Calculated properties

Task: estimate the PBEsol ΔSCF on r²SCAN+rVV10 geometries result for a C atom (in C6H18HfMgN3O; bonded to 3 H and N; one of 6 alike) of the adsorbed product of the step Mg-O-H* + Hf(NMe2)4 → Mg-O-Hf(NMe2)3* + HNMe2 (earlier: MgCp2 binds at O-H and loses Cp as CpH, then H2O replaces the grafted group's Cp with OH, releasing CpH) on α-cristobalite SiO2(101) with 4.9 single silanols per nm² (coverage 0.61 per nm²) (remark: not checked against measurements; the product may have lower forms).
Answer: C 1s core-level shift (CLS) vs. C bonded to 3 H and N in gas-phase TDMAH, averaged over 8 such atoms 0.49 eV